Ni4AuCuSn2 (Amm2) | SOGGA | density of states N(E) averaged over approximately E_F ± 0.2 eV: 0.591 states/eV per atom